Simulation summary

compound; case; method; remark; ΔE_rxn per additional molecule for a coverage change from 3.49 to 5.23 nm⁻² (exothermic if negative) [eV]
bare rutile TiO2(110); ordered monolayer of the alcohol C12H26O (R-OH → RO* + H*, R = dodecyl, H* on a surface anion); r2SCAN+rVV10 on rev-vdW-DF2 geometries; "not checked against measurements; sensitive to the slab's thickness; a small difference, which magnifies errors; at one density or more, not every molecule is bonded to the surface; at one density or more, protons moved, so the layer isn't quite the equation's product"; -1.3